one Mo atom on free-standing monolayer 1H-MoS2 with one S vacancy in the upper face, at 2% biaxial tension by rev-vdW-DF2 on r²SCAN+rVV10 geometries (remark: the same calculation in r2SCAN+rVV10 missed its lab check; the top is a crossing of two electronic states) => transition-state energy for penetration relative to the free atom -1.76 eV, energy of the penetration transition state referenced to the adatom on the pristine sheet 0.15 eV
Hf(N(CH3)2)2Cp adsorbed on Si-terminated HfSi(210) (axes b < c < a) by rev-vdW-DF2 => net Bader charge of the adsorbate 0.04 e, adsorption-induced work function change at a coverage of one adsorbate per 2.14 nm² -0.72 eV, highest harmonic vibrational frequency of the adsorbate 3156 cm^-1